First-principles data

Crystal & Symmetry & Functional & E$_{form}$ [eV/atom] & measured \\
\hline
HfN$_{2}$W & P$\bar{6}$m2, #187 & PET-OMat-S (machine-learned potential) & -0.83 & - \\
fluorite-type Al$_{2}$Cu & Fm$\bar{3}$m, #225 & DFT-PBEsol & -0.18 & Al2Cu (I4/mcm): formation enthalpy = -9.75 kcal/mol, or -0.141 eV/atom (298 K) \\